DFT results

| Crystal | Symmetry | Case | Functional | Remark | Result |
|---|---|---|---|---|---|
| VNi | Pm-3m | - | DFT-LDA | doubtful | formation energy 0.03 eV/atom |
| Ti2CoVSi2 | R3m | - | DFT (PBEsol) | - | bulk modulus 158 GPa |
| Ba2CoAuN2 | Pmmm | lattice fixed to that of Ba2CoCuN2 | HSE06 hybrid DFT | - | calculated band gap 0.00 eV |
| La3O | P6322 | - | HSE06 hybrid DFT | - | calculated band gap 0.00 eV |
| CsPbBr3 | Cmcm | +2% strain along [100], no Poisson relaxation | revPBE0 | - | calculated band gap 4.37 eV |
| Mn4Fe2GeSi | P-4m2 | ε_biax = -2.4% in the (001) plane | DFT (PBEsol) | doubtful | density of states within about 0.2 eV of the Fermi level 0.439 states/eV per atom; spin polarisation near the Fermi level 59.98 %; largest spin moment on one atom 2.319 μB; energy relative to the unstrained cell 14.27 meV/atom; mean in-plane stress, positive in tension -8.551 GPa |
| SOI2 | P21/m | - | r2SCAN+D4 | doubtful | hole mass (harmonic mean over directions) 1.345 m_e |
| Cd4S3Se | Pm | +1.5% shear strain between [100] and [001] | HSE06 hybrid DFT | - | calculated band gap 1.92 eV |
| Rh7Co | Fm-3m | - | HISS | not the ground state | calculated band gap 0.00 eV |
| Ge2AlTaO6 | R3 | - | HSEsol | - | calculated band gap 3.06 eV |
| PdNb2Se6 | C2/m | ε_biax = -0.5% in the (100) plane | rVV10 | - | density of states within about 0.2 eV of the Fermi level 0.201 states/eV per atom; energy relative to the unstrained cell 0.361 meV/atom; mean in-plane stress, positive in tension -0.480 GPa |
| InFeIr2 | Fm-3m | - | PET-OMat-S (machine-learned potential) | - | lowest optical phonon at the zone centre (negative if imaginary) 120.3 cm⁻¹ |